Computed values

When Sc3Te4 [I-43d] is calculated with HSE06, the computed electronic band gap is 0.00 eV.
We ran r²SCAN on Cu2SnO4 [C2/m] (on the lattice of Cd2SnO4) and found that its computed electronic band gap is 0.00 eV.
When Ca5MgTe5S [Cm] (+1.5% biaxial strain in the (100) plane, other dimensions held) is calculated with HSE06, the computed electronic band gap is 2.45 eV.
When VCo4Ga3 [Cmcm, no. 63] is calculated with optPBE-vdW, the computed electronic band gap is 0.00 eV.
We ran LDA on Sc4N2Te3 [Pnma, no. 62] (+3% [100] uniaxial strain, lateral dimensions fixed) and found that its computed electronic band gap is 0.82 eV.
We ran HSE06 on La2In2Ge2O [I4/mmm, no. 139] (with the lattice vectors of La2Y2Ge2O) and found that its computed electronic band gap is 0.00 eV.
We ran OFR2 on Nb6GeSb [Pm-3, no. 200] and found that its computed electronic band gap is 0.00 eV.
When TaZnCd2In3 [C2/m, no. 12] is calculated with HSE06, the computed electronic band gap is 0.00 eV.
When TiMo4Al [C2/m] is calculated with r²SCAN-L, the computed electronic band gap is 0.00 eV.
We ran TASK on C17H15NS4 [P1] and found that its computed electronic band gap is 1.12 eV.
We ran mBJ on Y3Ta2N5O2 [I4/mmm, no. 139] (at a pressure of 15 GPa) and found that its computed electronic band gap is 1.27 eV.
We ran r²SCAN on Ti6IrBi [Pm-3, no. 200] (at a pressure of 6 GPa) and found that its computed electronic band gap is 0.00 eV.
When C4H12Si [Pnma, no. 62] (at a pressure of 6 GPa) is calculated with PBEsol+D3(BJ), the computed electronic band gap is 6.52 eV.
We ran r²SCAN on orthorhombic tungstic oxide [Pbcn, no. 60] and found that its computed electronic band gap is 1.90 eV. When WO3 (phase not stated) is measured, the band gap is 2.8 eV (orthorhombic).
We ran HSE06 on TiRh4Zn2Ge [P4/mmm, no. 123] ((001) plane strained biaxially by -1%) and found that its computed electronic band gap is 0.00 eV.
We ran HSE06 on BaCrS2 [P4/nmm, no. 129] (↑↑↓↓) and found that its computed electronic band gap is 1.53 eV.
When chromium(VI) fluoride (CrF6) [R-3, no. 148] (biaxially strained by +1.5% in the (11-20) plane, cell otherwise fixed) is calculated with HSE06, the computed electronic band gap is 3.41 eV.
When La2GaTe [P4/mmm, no. 123] is calculated with HSE06, the computed electronic band gap is 0.00 eV.
We ran evGW0@r²SCAN on CsYHgSe3 [Cmcm, no. 63] (uniaxial strain ∥ [010]: +1.5%) and found that its computed electronic band gap is 2.69 eV. When unstrained CsYHgSe3 (orthorhombic, Cmcm) is measured, the optical gap is 2.54 eV (single crystal, (001) face).
We ran LDA on antifluorite potassium hexachlororhenate(IV) [Fm-3m, no. 225] (remark: not the ground state) and found that its computed electronic band gap is 0.55 eV.
We ran PBEsol on Hf2Nb2B3 [C2/m, no. 12] ((001) plane strained biaxially by -1%) and found that its computed electronic band gap is 0.00 eV.
When Na2MnSiSe4 [P-4, no. 81] (biaxially strained by +1% in the (100) plane, cell otherwise fixed) is calculated with HSE06, the computed electronic band gap is 2.94 eV.
When Li2RhGa [F-43m] (+1.2% biaxial strain in the (001) plane) is calculated with N12, the computed electronic band gap is 0.00 eV.
When InSnCrCl6 [P3] (+4.5% shear strain between [1-100] and [11-20]) is calculated with HSE06, the computed electronic band gap is 2.73 eV.
When Rb2PuCl6 [P-3m1, no. 164] is calculated with HLE17, the computed electronic band gap is 0.78 eV.
When Nb5Cr3 [P4/mmm, no. 123] is calculated with r²SCAN, the computed electronic band gap is 0.00 eV.
We ran PBEsol on V3Mo4 [I4/mmm, no. 139] and found that its computed electronic band gap is 0.00 eV.
When LaTaN2O [Fmmm] is calculated with HSE06, the computed electronic band gap is 1.64 eV. As measured, LaTaN2O (perovskite) has an optical gap of 2.0 eV (powder, 298 K, diffuse reflectance onset).
We ran rMGGAC on BeHg3S4 [P-43m, no. 215] (at a pressure of 0.5 GPa) and found that its computed electronic band gap is 1.36 eV.
When CaV2In4 [I4/mmm, no. 139] (with the lattice vectors of CaTi2In4) is calculated with r²SCAN+rVV10, the computed electronic band gap is 0.00 eV.
When ordered Cs0.5Rb0.5H [P4/mmm, no. 123] ((110) plane strained biaxially by -2.4%) is calculated with GW (G0W0 from PBE), the computed electronic band gap is 4.55 eV.
When LiIrSi2O6 [R3, no. 146] is calculated with QSGW, the computed electronic band gap is 5.87 eV.